{"formula": "BiHf₂Ir₂Sb", "sg": "Pm", "xc": "r²SCAN", "energy above hull [meV/atom]": 0.0, "cohesive energy [eV/atom]": 6.17, "density [g/cm³]": 13.86, "formation energy with spin-orbit coupling [eV/atom]": -0.842}